Simulation summary

| crystal | system | theory | remark | partial charge of the reacting Co atom at the transition state from Bader analysis [e] | partial charge of the reacting C atom at the transition state from Bader analysis [e] | partial charge of the reacting H atom at the transition state from Bader analysis [e] |
|---|---|---|---|---|---|---|
| bare Co(0001) | reaction Ru(tmm)(CO)3 → C7H5O3Ru* + H* (by C-H scission; Ru(tmm)(CO)3 = tricarbonyl(trimethylenemethane)ruthenium) at a full inhibitor layer of aniline (bound by aniline → C6H6N* + ½ H2; 2.0 per nm²), 1.47 nm² cell | r2SCAN+rVV10 | the inhibitors move aside, over an unknown barrier | 0.07 | -0.45 | -0.09 |